DFT results

According to PBEsol+DMFT, the (110) facet of tetragonal Zr₃Mn₂Au intermetallic in P4/mmm, tetragonal (6.7 Å thick film) has a largest long-lived d-shell local moment in the paramagnetic state of 1.669 Bohr magnetons, a largest instantaneous d-shell magnetic moment of 2.516 Bohr magnetons and a quasiparticle mass enhancement of 2.257. At the PBEsol+DMFT level, neutral antisite titanium on the aluminum sublattice in orthorhombic copper aluminum titanium sulfide CuAlTiS₄ in Imma, orthorhombic (simulation box of 28 atoms) shows a largest long-lived d-shell local moment in the paramagnetic state of 0.186 Bohr magnetons and a largest instantaneous d-shell magnetic moment of 1.462 Bohr magnetons. According to PBEsol+DMFT, monoclinic Nb₂Pt intermetallic in C2/m, monoclinic has a largest long-lived d-shell local moment in the paramagnetic state of 0.093 Bohr magnetons, a largest instantaneous d-shell magnetic moment of 1.731 Bohr magnetons and a quasiparticle mass enhancement of 1.093. According to PBEsol+DMFT, a neutral Nb vacancy in Ta2Nb2VN5 in P-6m2 (40-atom cell) has a largest long-lived d-shell local moment in the paramagnetic state of 0.159 Bohr magnetons and a largest instantaneous d-shell magnetic moment of 1.696 Bohr magnetons. At the PBEsol+DMFT level, neutral antisite tin on the manganese sublattice in dolomite-type B₂MnO₆Sn (simulation box of 40 atoms) shows a largest long-lived d-shell local moment in the paramagnetic state of 4.870 Bohr magnetons and a largest instantaneous d-shell magnetic moment of 4.883 Bohr magnetons. According to PBEsol+DMFT, neutral nitrogen at an interstitial site in hexagonal platinum nickel germanide PtNi₆Ge in P6̄m2, hexagonal (simulation box of 24 atoms) has a largest long-lived d-shell local moment in the paramagnetic state of 0.238 Bohr magnetons and a largest instantaneous d-shell magnetic moment of 1.041 Bohr magnetons. At the PBEsol+DMFT level, rhombohedral calcium bismuth ruthenium oxide CaBi₂RuO₆ in R3, rhombohedral shows a largest long-lived d-shell local moment in the paramagnetic state of 1.710 Bohr magnetons and a largest instantaneous d-shell magnetic moment of 2.050 Bohr magnetons. According to PBEsol+DMFT, the (001) surface of CuTa2O6 in P-1 (5.9 Å film) (remark: not the ground state) has a largest long-lived d-shell local moment in the paramagnetic state of 0.842 Bohr magnetons and a largest instantaneous d-shell magnetic moment of 0.940 Bohr magnetons. According to PBEsol+DMFT, Ti4Ir2Co in R-3m has a largest long-lived d-shell local moment in the paramagnetic state of 0.485 Bohr magnetons, a largest instantaneous d-shell magnetic moment of 1.610 Bohr magnetons and a quasiparticle mass enhancement of 1.413. At the PBEsol+DMFT level, a substitutional tin impurity at the niobium site in cubic ZrNbMoIr intermetallic in F4̄3m, cubic (Sn doping level: 25%) shows a largest long-lived d-shell local moment in the paramagnetic state of 0.000 Bohr magnetons and a largest instantaneous d-shell magnetic moment of 1.712 Bohr magnetons. According to PBEsol+DMFT, tetragonal yttrium titanium indium nitride Y₂TiInN in P4/mmm, tetragonal has a largest long-lived d-shell local moment in the paramagnetic state of 0.798 Bohr magnetons and a largest instantaneous d-shell magnetic moment of 1.659 Bohr magnetons. At the PBEsol+DMFT level, a neutral gallium vacancy in cubic V₆IrGa intermetallic in Pm3̄, cubic (simulation box of 32 atoms) shows a largest long-lived d-shell local moment in the paramagnetic state of 0.250 Bohr magnetons and a largest instantaneous d-shell magnetic moment of 1.911 Bohr magnetons. According to PBEsol+DMFT, Hf2MnPd9 in P4/mmm has a largest long-lived d-shell local moment in the paramagnetic state of 4.150 Bohr magnetons and a largest instantaneous d-shell magnetic moment of 4.221 Bohr magnetons. According to PBEsol+DMFT, tetragonal gadolinium copper oxide GdCu₂O₄ in I4₁/a, tetragonal has a largest long-lived d-shell local moment in the paramagnetic state of 0.319 Bohr magnetons and a largest instantaneous d-shell magnetic moment of 0.863 Bohr magnetons. At the PBEsol+DMFT level, W substituting for Sc in ScCo in Pm-3m (1 in 16) shows a largest long-lived d-shell local moment in the paramagnetic state of 0.263 Bohr magnetons and a largest instantaneous d-shell magnetic moment of 1.397 Bohr magnetons. According to PBEsol+DMFT, tetragonal Cr₂Ni₅Rh intermetallic in I4/mmm, tetragonal has a largest long-lived d-shell local moment in the paramagnetic state of 2.601 Bohr magnetons and a largest instantaneous d-shell magnetic moment of 3.147 Bohr magnetons. At the PBEsol+DMFT level, MoW2FeS4 in P-1 shows a largest long-lived d-shell local moment in the paramagnetic state of 2.966 Bohr magnetons and a largest instantaneous d-shell magnetic moment of 3.066 Bohr magnetons. According to PBEsol+DMFT, V substituting for Cd in rock-salt CdS in Fm-3m (3.7% V) has a largest long-lived d-shell local moment in the paramagnetic state of 3.087 Bohr magnetons and a largest instantaneous d-shell magnetic moment of 3.223 Bohr magnetons. At the PBEsol+DMFT level, neutral antisite lanthanum on the strontium sublattice in cubic strontium lanthanum iron oxide Sr₃LaFe₄O₁₂ in Im3̄m, cubic (simulation box of 40 atoms) shows a largest long-lived d-shell local moment in the paramagnetic state of 3.994 Bohr magnetons and a largest instantaneous d-shell magnetic moment of 4.119 Bohr magnetons. At the PBEsol+DMFT level, FeAl in Pm-3m shows a largest long-lived d-shell local moment in the paramagnetic state of 0.562 Bohr magnetons and a largest instantaneous d-shell magnetic moment of 1.726 Bohr magnetons. According to PBEsol+DMFT, monoclinic Cu₂Ni₄Pd intermetallic in Cm, monoclinic has a largest long-lived d-shell local moment in the paramagnetic state of 0.402 Bohr magnetons, a largest instantaneous d-shell magnetic moment of 1.028 Bohr magnetons and a quasiparticle mass enhancement of 2.499. According to PBEsol+DMFT, monoclinic Mg₄Co intermetallic in C2/c, monoclinic has a largest long-lived d-shell local moment in the paramagnetic state of 0.575 Bohr magnetons and a largest instantaneous d-shell magnetic moment of 1.365 Bohr magnetons. According to PBEsol+DMFT, the (001) facet of tetragonal FeSi₂ (iron disilicide) in P4/mmm, tetragonal (5.1 Å thick film) has a largest long-lived d-shell local moment in the paramagnetic state of 0.096 Bohr magnetons, a largest instantaneous d-shell magnetic moment of 1.607 Bohr magnetons and a quasiparticle mass enhancement of 1.123. According to PBEsol+DMFT, a substitutional magnesium impurity at the scandium site in tetragonal Sc₂IrCo intermetallic in P4/mmm, tetragonal (site fraction 1/16) has a largest long-lived d-shell local moment in the paramagnetic state of 0.275 Bohr magnetons and a largest instantaneous d-shell magnetic moment of 1.458 Bohr magnetons. At the PBEsol+DMFT level, tetragonal CrPt₆Au intermetallic in P4/mmm, tetragonal shows a largest long-lived d-shell local moment in the paramagnetic state of 3.323 Bohr magnetons and a largest instantaneous d-shell magnetic moment of 3.609 Bohr magnetons. According to PBEsol+DMFT, monoclinic lanthanum zirconium chromium nitride LaZr₂CrN₄ in P2₁/m, monoclinic has a largest long-lived d-shell local moment in the paramagnetic state of 0.689 Bohr magnetons and a largest instantaneous d-shell magnetic moment of 2.010 Bohr magnetons. According to PBEsol+DMFT, a neutral yttrium vacancy in tetragonal Y₂MnPt₃Ga₄ intermetallic in P4̄m2, tetragonal (simulation box of 30 atoms) has a largest long-lived d-shell local moment in the paramagnetic state of 3.273 Bohr magnetons and a largest instantaneous d-shell magnetic moment of 3.478 Bohr magnetons. At the PBEsol+DMFT level, a substitutional ruthenium impurity at the silicon site in chalcopyrite cadmium silicon diarsenide (site fraction 1/8) shows a largest long-lived d-shell local moment in the paramagnetic state of 0.047 Bohr magnetons and a largest instantaneous d-shell magnetic moment of 1.408 Bohr magnetons. At the PBEsol+DMFT level, a neutral silver vacancy in cubic TaCo₄Ag intermetallic in F4̄3m, cubic (simulation box of 24 atoms) shows a largest long-lived d-shell local moment in the paramagnetic state of 0.504 Bohr magnetons and a largest instantaneous d-shell magnetic moment of 1.523 Bohr magnetons. According to PBEsol+DMFT, a (110)-oriented film of nickel aluminum phosphide NiAlP (thickness t ≈ 12 Å (ordered-cell indices), Ga substitution at the outermost Al sites) has a largest long-lived d-shell local moment in the paramagnetic state of 0.095 Bohr magnetons, a largest instantaneous d-shell magnetic moment of 0.979 Bohr magnetons and a quasiparticle mass enhancement of 1.148. According to PBEsol+DMFT, cubic VCrRuGa intermetallic in F4̄3m, cubic has a largest long-lived d-shell local moment in the paramagnetic state of 1.861 Bohr magnetons, a largest instantaneous d-shell magnetic moment of 2.651 Bohr magnetons and a quasiparticle mass enhancement of 3.050. According to PBEsol+DMFT, TiTa2Ge6 in C222 has a largest long-lived d-shell local moment in the paramagnetic state of 0.089 Bohr magnetons, a largest instantaneous d-shell magnetic moment of 1.629 Bohr magnetons and a quasiparticle mass enhancement of 1.041.